{"compound": "Bi2OSe2", "space_group": "C2/m, #12", "system": "keeping the Bi2OS2 lattice", "method": "SevenNet-0+D3(BJ) (machine-learned potential)", "lowest ω_opt(Γ) (< 0 if imaginary) [cm^-1]": 37.68}
{"compound": "intermetallic Pt2CuAu", "space_group": "I4/mmm, #139", "method": "r2SCAN", "room-temperature resistivity [μΩ cm]": 10}
{"compound": "zinc indium aluminum oxide (ZnInAlO4)", "space_group": "Imma, #74", "method": "PBEsol", "theoretical minimum vertical band gap [eV]": 2.132}
{"compound": "CsKNa2C4", "space_group": "Pmm2", "method": "r2SCAN", "remark": "doubtful", "orientationally averaged effective hole mass (harmonic average) [m₀]": 1.856}
{"compound": "scandium gallium nitride (ScGaN2)", "space_group": "R-3m, #166", "system": "uniaxial [0001] strain of +2%", "method": "HSE06", "theoretical minimum vertical band gap [eV]": 4.034}
{"compound": "K2CdBr2Cl2", "space_group": "C2/m, #12", "system": "-2.25% equibiaxial strain in (001)", "method": "PET-OMAD-S (machine-learned potential)", "lowest ω_opt(Γ) (< 0 if imaginary) [cm^-1]": 52.95}
{"compound": "SnGe4C", "space_group": "I-4m2, #119", "system": "at p = 1 GPa", "method": "HSE06", "average volume per atom [Å³/atom]": 20}
{"compound": "AlNbO4 (aluminum niobate)", "space_group": "P2/c, #13", "system": "+1% equibiaxial strain in (100)", "method": "evGW0@r2SCAN", "theoretical minimum vertical band gap [eV]": 5.322}
{"compound": "Pb5SSe2Te2", "space_group": "R3m", "method": "PBE0", "theoretical minimum vertical band gap [eV]": 1.328}
{"compound": "intermetallic NiAgAl2", "space_group": "R3m, #160", "method": "HSE06", "remark": "without LO-TO splitting", "highest Γ-point phonon frequency [cm^-1]": 350}
{"compound": "intermetallic Sc2TiAl", "space_group": "Fm-3m, #225", "method": "HSE06", "remark": "doubtful; without LO-TO splitting", "highest Γ-point phonon frequency [cm^-1]": 269}
{"compound": "intermetallic HfIr3", "space_group": "Pm-3m, #221", "system": "applied [001]–[110] shear of +0.75%", "method": "TPSS", "DOS within ~0.2 eV of EF [states/eV per atom]": 0.683, "mean carrier speed at the Fermi energy [10⁵ m/s]": 4.935}
{"compound": "InGa4As2Sb3", "space_group": "R3m, #160", "system": "uniaxial [0001] strain of +0.75%", "method": "MS-PBEl", "DOS within ~0.2 eV of EF [states/eV per atom]": 0.027}
{"compound": "indium aluminum phosphide (InAlP2)", "space_group": "R3m, #160", "method": "optPBE-vdW", "lowest ω_opt(Γ) (< 0 if imaginary) [cm^-1]": 44.30}
{"compound": "Hf3SnSe6Te2", "space_group": "P2/m, #10", "method": "vdW-DF-C09", "DOS within ~0.4 eV of EF [states/eV per atom]": 0.227}
{"compound": "intermetallic Ag4RhCu", "space_group": "I422, #97", "method": "AM05", "remark": "doubtful: it includes the strain energy of another functional's geometry", "heat of formation [eV per atom]": 0.3}